[r²SCAN on HSE06 geometries] diamond cubic silicon in Fd3̄m, No. 227, substitutional Cl dopant (Cl_Si), charge +2, spin 1/2, about C2v symmetry, nucleus: Si with 3 Si at 2.33 to 2.35 Å and 1 Cl at 2.47 Å, 4.42 Å from the atom with the most spin, mean of 2 alike (remark: the isotropic part lacks core polarization): ²⁹Si a_iso = -24.1 MHz, ²⁹Si dipolar hyperfine coupling T (A∥ = a_iso + 2T) = -9.13 MHz